{"formula": "Ge3SeTe2", "sg": "P-3m1", "xc": "GW (G0W0 from HSE06)", "calculated band gap [eV]": 0.4}
{"formula": "Fe4Ti3Si", "sg": "Im-3m", "case": "at 10 GPa", "xc": "PET-OMat-S (machine-learned potential)", "volume [Å³ per atom]": 12}
{"formula": "CdAl4Sb4Se", "sg": "R3m", "xc": "SevenNet-0 (machine-learned potential)", "remark": "without LO-TO splitting", "highest zone-center phonon [cm⁻¹]": 322}
{"formula": "AuCl3", "sg": "P21/c", "case": "+2.25% biaxial strain in the (001) plane", "xc": "revPBE0", "calculated smallest direct gap [eV]": 3.307, "median energy of the optical transitions [eV]": 7.995}
{"formula": "FePdCu2", "sg": "I-4m2", "case": "spins up-up-down", "xc": "DFT (PBEsol)", "density of states within about 0.4 eV of the Fermi level [states/eV per atom]": 0.826, "spin polarisation near the Fermi level [%]": -19.85, "largest spin moment on one atom [μB]": 2.930, "energy relative to the parallel start [meV per Fe atom]": 62.15}
{"formula": "Fe3Cu4", "sg": "R3", "xc": "DFT (PBEsol)", "volume [Å³ per atom]": 11}
{"formula": "Ta3Mo5", "sg": "Imm2", "case": "+2% biaxial strain in the (100) plane", "xc": "r2SCAN meta-GGA", "density of states within about 0.2 eV of the Fermi level [states/eV per atom]": 0.514, "energy relative to the unstrained cell [meV/atom]": 19.16, "mean in-plane stress, positive in tension [GPa]": 9.152}
{"formula": "SmAgAuGa2", "sg": "P4/nmm", "xc": "DFT (PBEsol)", "formation energy [eV per atom]": -0.5}
{"formula": "K8NaLi3P4", "sg": "Imm2", "xc": "r2SCAN meta-GGA", "formation energy [eV per atom]": -0.4}
{"formula": "TaTiSi", "sg": "P-62m", "xc": "r2SCAN meta-GGA", "density of states within about 0.2 eV of the Fermi level [states/eV per atom]": 0.766}
{"formula": "KRbCu2C4", "sg": "P4/mmm", "xc": "r2SCAN meta-GGA", "calculated band gap [eV]": 2.0}
{"formula": "CsPrCdSe3", "sg": "Cmcm", "case": "-3% biaxial strain in the (001) plane, other dimensions held", "xc": "DFT (PBEsol)", "density of states within about 0.4 eV of the Fermi level [states/eV per atom]": 0.937, "spin polarisation near the Fermi level [%]": 99.99, "largest spin moment on one atom [μB]": 2.024, "mean in-plane stress, positive in tension [GPa]": -1.918}
{"formula": "MoTa2Se3Te3", "sg": "P3m1", "xc": "LDA+SOC", "density of states within about 0.2 eV of the Fermi level [states/eV per atom]": 0.555}
{"formula": "Mn3O", "sg": "P6322", "case": "on the lattice of Mn3N", "xc": "HSE06 hybrid DFT", "largest spin moment on one atom [μB]": 3.289}
{"formula": "Re3HfS4Te4", "sg": "R3m", "xc": "MACE-MPA-0 (machine-learned potential)", "lowest optical phonon at the zone centre (negative if imaginary) [cm⁻¹]": 66.95}
{"formula": "SnAu2SbBi2", "sg": "Cm", "xc": "WC", "density of states within about 0.2 eV of the Fermi level [states/eV per atom]": 0.324}